DFT results

When Nb5Ge3B (P63/mcm) is calculated with r²SCAN, the plasma energy is 3.6 eV, the root mean square Fermi speed is 0.38 ×10⁶ m/s, the states of both spins at Fermi level is 0.51 per eV per atom, the electron phonon coupling lambda is 0.54, the transport electron phonon coupling is 0.55 and the phonon energy below which half of the transport coupling lies is 20 meV.
When Mg2Pt5B (I4mm) is calculated with r²SCAN, the plasma energy (a) is 4.5 eV and the plasma energy (c) is 3.9 eV.
When orthorhombic NiMo2B2 is calculated with r²SCAN, the plasma energy (a) is 3.2 eV, the plasma energy (b) is 3.5 eV and the plasma energy (c) is 3.3 eV.
We ran PBEsol + spin-orbit coupling on PdHfAs (P-62m, No. 189) and found that its plasma energy is 2.7 eV, its root mean square Fermi speed is 0.32 ×10⁶ m/s, its states of both spins at Fermi level is 0.46 per eV per atom, its electron phonon coupling lambda is 0.56, its transport electron phonon coupling is 0.57 and its phonon energy below which half of the transport coupling lies is 11 meV.